DFT results

Q: What does DFT-PBEsol give for PuO (R-3m) (+0.8% uniaxial strain along [1-100])?
A: The cell length c is 8.527 Å, the density ρ is 15.29 g/cm^3, the average nearest-neighbor distance ⟨dNN⟩ is 2.416 Å, the shortest O–neighbor distance in the first coordination shell is 2.416 Å, the longest center-to-vertex distance in the O coordination polyhedron is 2.421 Å and the mean lateral strain ε_lat is -0.237 %.
Measurements on unstrained PuO (fcc, Fm-3m) find a density of 13.88 g/cm³.

Q: What does SCAN+rVV10 give for rhombohedral CdPb₂S₅Sn₂ (R3̄m)?
A: The calculated Eg (direct) is 0.457 eV.

Q: What does DFT-r2SCAN give for orthorhombic Ge₃La₂PdRh₂ (Amm2)?
A: The volume per atom is 20.1 Å³ per atom.

Q: What does DFT-r2SCAN give for AlAgF6 (R-3) (-1% uniaxial strain along [0001])?
A: The axial stress under uniaxial loading (tensile positive) is -0.684 GPa.